{"formula": "LaH₂I", "sg": "R3̄m, #166", "case": "atomically thin sheet, 2-layer-thick film", "xc": "rVV10", "cleavage energy [J m-2]": 0.32}